DFT results

Formula & Symmetry & Case & Functional & Result \\
\hline
titanium orthosilicate & P2 & -1% isotropic strain within the (001) plane & PBEsol & longest O bond length in the first coordination shell 1.813 Å \\
Al$_{4}$P$_{2}$AsSb & Pmm2 & -2% isotropic strain within the (010) plane & HSE06 & calculated E$_{gap}$ 1.0 eV \\